NdYIn2O6 (space group P31m, #157); HSE06 (remark: 4f levels left out); calculated min. direct gap: 3.81 eV
BaZnMoF7 (space group P21/c, #14); r²SCAN+U (remark: the magnetic order is undecided); largest atomic magnetic moment: 1.71 μ_B; magnetisation μ0M: 0.00 T; energy of the lowest non-ferromagnetic order relative to the ferromagnetic state: 0.0 meV per magnetic atom
NiSc4N4H (space group Immm, #71); r2SCAN; bulk elastic modulus: 203 GPa
CuAu3Ga2Al2Te8 (space group P-4, #81), temperature: 900, bands: hse06, doping: 19; Boltzmann transport in two models of scattering (r²SCAN's bands fitted to HSE06's, with spin-orbit coupling); dual-sign Seebeck coefficient at 900 K: -284 uV/K
Pb7GeTe8 (space group Fm-3m, #225); HSE06; calculated band gap Eg: 1.0 eV
α-TiNBr (space group Pmmn); r²SCAN+rVV10; calculated min. direct gap: 0.89 eV
ScZr2Te2 (space group I4mm, #107); r²SCAN+rVV10; enthalpy of formation: -0.9 eV/atom
Tl2V3O7 (space group P31c, #159); r²SCAN+U; bulk elastic modulus: 55 GPa
Li3W2N4 (space group P-6m2, #187); r2SCAN (remark: the magnetic order is undecided); largest atomic magnetic moment: 0.16 μ_B; magnetisation μ0M: 0.03 T; absolute value of the spin polarization at EF: 28 %; energy of the lowest non-ferromagnetic order relative to the ferromagnetic state: 4 meV per magnetic atom
Co7Si6O12Cl14 (space group P3, #143); r²SCAN+U+rVV10; D_calc: 3.01 g/cm3; energy above the lowest-energy combination of other phases: 27 meV atom⁻¹
TiO(SeO3) (space group P212121); r²SCAN+rVV10; volume per atom: 13 Å^3/atom
AlSiPN4 (space group P21/m); r2SCAN; shear modulus: 109 GPa; Young's modulus (Y): 281 GPa
monoclinic Cu2SiS3; r2SCAN; magnetization M: 0.0 μB per atom
NaScTi2O6 (space group P21/m, #11); PBE0; energy above the lowest-energy combination of other phases: 11 meV atom⁻¹
1T-SiTe2 (space group P-3m1, #164); Ziman's formula (on r²SCAN's electron-phonon coupling, with PBEsol's spin-orbit correction); (1/ρ)(dρ/dT) of the phonon-limited resistivity at 300 K in r2SCAN with any SOC correction: 0.351 % per K
MoO3 (space group R-3, #148); r2SCAN; shear modulus: 26 GPa; Young's modulus (Y): 63 GPa